Computed values

According to DFT (r2SCAN), In6Sb3SeTe2 in C2/m has a formation enthalpy of -0.28 eV/atom.
According to PET-MAD-S 1.6+D3(BJ) (machine-learned potential), bismuth selenobromide in P21/m has a formation enthalpy of -0.73 eV/atom.
According to DFT (PBEsol), AuS2Y in R-3m (remark: without LO-TO splitting) has a highest phonon wavenumber at q = 0 (without LO–TO splitting) of 407 cm⁻¹.
At the N12 level, Cu2GaSe4Y in I-42m shows a formation enthalpy of -0.69 eV/atom.